Calculated properties

Compound	Case	Functional	Mean N–Si distance over 3 neighbors of the defect N atom in a 64-site cell with one k-point [angstrom]	Total spin moment m<sub>spin</sub> [Bohr magnetons]
Si	Sn<sub>Si</sub>–N<sub>i</sub> pair, Cs-symmetric defect, net charge 0	r²SCAN	1.743	1